Ca2Fe2Ge2C (C2/m) was studied in HSE12s, where its mean density of states in a window of roughly ±0.2 eV centred on E_F equals 0.335 states/eV per atom.

AuSnBi (F-43m) was studied in TM (remark: doubtful), where its mean density of states in a window of roughly ±0.2 eV centred on E_F equals 0.368 states/eV per atom.

Rh3In (P6_3/mmc) was studied in r²SCAN, where its mean density of states in a window of roughly ±0.2 eV centred on E_F equals 0.710 states/eV per atom.

HfV2C2 (R-3m) was studied in HSE06, where its mean density of states in a window of roughly ±0.2 eV centred on E_F equals 0.250 states/eV per atom, its modulus of rigidity (Hill average) equals 129.7 GPa, its E_VRH equals 329.8 GPa, its elastic stiffness coefficient c11 equals 475.1 GPa, its elastic stiffness coefficient c12 equals 111.9 GPa and its elastic stiffness coefficient c13 equals 129.4 GPa.